Simulation summary

| crystal | space group | system | functional | remark | result |
|---|---|---|---|---|---|
| zinc-blende boron phosphide | - | Pb replacing B | DD-RSH-CAM | this charge state isn't settled | Pb–P nearest-neighbour bond length for charge +1 2.33 angstrom; lead displacement from the lattice site in the +1 charge state 0.07 angstrom; Pb–P nearest-neighbour bond length for charge 0 2.37 angstrom; lead displacement from the lattice site in the 0 charge state 0.08 angstrom |
| zinc-blende gallium phosphide | F$\bar{4}$3m | Pb replacing Ga | r2SCAN meta-GGA | this charge state isn't settled | Pb–P nearest-neighbour bond length for charge +1 2.54 angstrom; lead displacement from the lattice site in the +1 charge state 0.06 angstrom; Pb–P nearest-neighbour bond length for charge 0 2.61 angstrom; lead displacement from the lattice site in the 0 charge state 0.05 angstrom; Pb–P nearest-neighbour bond length for charge -1 2.66 angstrom; lead displacement from the lattice site in the -1 charge state 0.56 angstrom |